Computed values

With DFT-r2SCAN, we obtain for RbHoO₂ (R3̄m) an rms atomic displacement of rubidium per Cartesian direction at 298 K of 0.104 angstrom, an rms atomic displacement of holmium per Cartesian direction at 298 K of 0.066 angstrom and an rms atomic displacement of oxygen per Cartesian direction at 298 K of 0.080 angstrom.
Calculations on epsilon-bismuth(III) oxide (Pccn) with DFT-r2SCAN yield an rms atomic displacement of bismuth per Cartesian direction at 298 K of 0.104 angstrom and an rms atomic displacement of oxygen per Cartesian direction at 298 K of 0.121 angstrom.